Calculated properties

Q: What does RPBE//r2SCAN+rVV10 give for the etch step (*Si)3SiBr + MeOH(g) → (*Si)3Si(OCH3) + HBr(g) (MeOH replacing Br) on slab of Si(111) whose top-layer atoms are each capped with one Br (in-plane cell area of 1.15 nm²) (remark: not checked against measurements)?
A: The adsorption energy before reaction (negative if bound) is 0.09 eV, the reaction energy (from the separated reactants to the separated products) is 0.17 eV, the reaction energy (from the separated reactants to the adsorbed products, before desorption) is 0.21 eV and the desorption energy of the gaseous product is -0.04 eV.

Q: What does r2SCAN+rVV10 give for the reaction O-GaEt2* + N2O → O-GaEt(OEt)* + N2 (oxidant's insertion; following O-H* + GaEt3 → O-GaEt2* + C2H6; the grafted Ga is bonded to one O and one OH of the surface) on α-cristobalite SiO<sub>2</sub>(101) surface with 4.9 single silanol groups/nm² (simulation cell of area 1.63 nm²) (remark: not checked against measurements)?
A: The adsorption energy before reaction (negative if bound) is -0.26 eV, the reaction energy (from the separated reactants to the separated products) is -3.15 eV, the reaction energy (from the separated reactants to the adsorbed products, before desorption) is -3.29 eV and the desorption energy of the gaseous product is 0.15 eV.